{"formula": "TaFe2Si", "sg": "Cmcm", "xc": "r²SCAN", "density of states at the Fermi energy [per eV per atom]": 0.63}
{"formula": "In2Mg15La2", "sg": "R-3m", "xc": "r²SCAN", "density of states at the Fermi energy [per eV per atom]": 0.30}
{"formula": "Al3Rh4Ni", "sg": "P4/mmm", "xc": "r²SCAN", "density of states at the Fermi energy [per eV per atom]": 0.23}
{"formula": "Sc3Ga2Al4", "sg": "C2/m", "xc": "r²SCAN", "density of states at the Fermi energy [per eV per atom]": 0.38}
{"formula": "AuIrLa3", "sg": "P-1", "xc": "r²SCAN", "density of states at the Fermi energy [per eV per atom]": 0.73}
{"formula": "hafnium indium carbide (Hf2InC)", "sg": "R3m", "xc": "r²SCAN", "density of states at the Fermi energy [per eV per atom]": 0.21}
{"formula": "Sn3CaSe4", "sg": "Cmmm", "xc": "r2SCAN+rVV10", "density of states at the Fermi energy [per eV per atom]": 0.003}
{"formula": "Al4Zn3PtLa2", "sg": "P-4m2", "xc": "r²SCAN", "density of states at the Fermi energy [per eV per atom]": 0.40}
{"formula": "Th2CH2", "sg": "P-3m1", "xc": "r²SCAN", "density of states at the Fermi energy [per eV per atom]": 0.22}
{"formula": "Au2InSb", "sg": "P-6m2", "xc": "r²SCAN", "density of states at the Fermi energy [per eV per atom]": 0.32}
{"formula": "shandite-type Ni3Sn2S2", "sg": "R-3m", "xc": "r²SCAN", "density of states at the Fermi energy [per eV per atom]": 0.40}
{"formula": "Zn5Ni6Mg", "sg": "Immm", "xc": "r²SCAN", "density of states at the Fermi energy [per eV per atom]": 0.28}
{"formula": "NbTiSi", "sg": "P-62m", "xc": "r²SCAN", "density of states at the Fermi energy [per eV per atom]": 0.59}
{"formula": "Rh2Ba6As", "sg": "C2/m", "xc": "r2SCAN+rVV10", "density of states at the Fermi energy [per eV per atom]": 0.49}
{"formula": "Al3Cu2Ti", "sg": "Cmmm", "xc": "r²SCAN", "density of states at the Fermi energy [per eV per atom]": 0.48}
{"formula": "Mn8NbTi3", "sg": "P3m1", "xc": "r²SCAN", "density of states at the Fermi energy [per eV per atom]": 0.52}